First-principles data

Within rev-vdW-DF2, TiBr2 on the γ-TiAl(110) surface terminated by Al is found to have a d_min(Ti_ads-Ti_surf) of 2.62 Å, a minimum adsorbate–surface Ti–Al distance of 2.83 Å, a minimum adsorbate–surface Br–Al distance of 2.67 Å and a titanium–bromine bond length in the adsorbate of 2.49 Å.

Within rev-vdW-DF2, Ti(CH3)2/Al3Ti(110) (Al-terminated) is found to have a d_min(Ti_ads-Ti_surf) of 2.57 Å, a minimum adsorbate–surface Ti–Al distance of 2.74 Å, a minimum adsorbate–surface C–Al distance of 2.21 Å, a titanium–carbon bond length in the adsorbate of 2.18 Å and a maximum C–H bond distance in the adsorbate of 1.12 Å.

Within rev-vdW-DF2, Ti(CH3CH(CH3)O)4 adsorbed on Si-terminated C54-TiSi2(111) precovered with 17.6 Ti per nm² (1.82 nm² cell) (remark: an adsorbed state may be short-lived) is found to have a d_min(Ti_ads-Ti_surf) of 2.66 Å, a minimum adsorbate–surface O–Ti distance of 2.02 Å, a minimum adsorbate–surface C–Ti distance of 2.67 Å, a longest intra-adsorbate C-C bond length of 1.53 Å, a maximum Ti–O bond distance in the adsorbate of 2.22 Å and a maximum C–O bond distance in the adsorbate of 1.46 Å.

Within rev-vdW-DF2, TiCl2 adsorbed on Si/Ti-terminated Ti5Si3(0001) (remark: the program warned about an electronic state; some starts fell apart, so it may be short-lived) is found to have a d_min(Ti_ads-Ti_surf) of 2.59 Å, a minimum adsorbate–surface Ti–Si distance of 2.61 Å, a minimum adsorbate–surface Cl–Ti distance of 2.47 Å and a maximum Ti–Cl bond distance in the adsorbate of 2.42 Å.